First-principles data

Within HSE, Zn3Cd2MgS6 in P3m1, No. 156 ((11-20)-plane biaxial strain: +1%) is found to have a calculated minimum vertical band gap of 2.479 eV, a hole conductivity effective mass (directional harmonic mean) of 0.641 m₀, a strain energy per atom of 1.393 meV atom⁻¹ and a direction-averaged in-plane stress σ_ip (positive for tension) of 1.145 GPa.